DFT results

compound; system; functional; largest O–Ti–O bond angle [degrees]
gaseous Ti(C5Me5)(OMe)3⁺; doublet, cation of: trimethoxo(pentamethylcyclopentadienyl)titanium; ωB97X-D3(BJ); 110